First-principles data

formula; space group; theory; K0 [GPa]
Nb₁₀CuRh; C2/m; MACE-MPA-0 (machine-learned potential); 185
Ta₂Nb₅; R3̄m; PBEsol; 189
BaCaZnNSb; P21/m; MACE-MPA-0 (machine-learned potential); 41
Ru₂IrCo; P6̄m2; PBEsol; 328
HfTaSb₂; P2₁; HSE06; 141
FePt₂Au; R3̄m; EAM (force field); 211
LaGa₃; C2/m; PBEsol; 75
TiTaMo₂; P4mm; EAM (force field); 199
Si₂Ge₃C₃; Cm; PET-OMAD-S+D3(BJ) (machine-learned potential); 153
PNF₂; Cmc2₁; rVV10; 17
Na₃TeH; Pm3̄m; rVV10; 25
Ca2SF2; I4/mmm; PET-MAD-S 1.6 (machine-learned potential); 67
W2S3Te; R3m; rev-vdW-DF2; 55
ZnHg2SSe2; Cmc21; PET-MAD-S 1.6+D3(BJ) (machine-learned potential); 57
vacancy-ordered double perovskite Rb₂TiBr₆; -; HSE06; 10
AgInTe₄; P1̄; PBEsol; 48
Hf₄Mn₃Ir; Pmmm; PBEsol; 187
SnPtS₂Te₂; Imm2; PBEsol; 32
La5NS4; I4/mmm; PET-OMat-S (machine-learned potential); 78
Ti₅Cu; Cmmm; PBEsol; 122
Co₃Cu; P3m1; MACE-MPA-0 (machine-learned potential); 178
HfPt₂S₃Se₃; Cm; MACE-MPA-0+D3(BJ) (machine-learned potential); 46
Pd₂CuAl₃; P4/mmm; PET-MAD-S 1.6 (machine-learned potential); 138
Zr₆AlO; R3̄; PBEsol; 116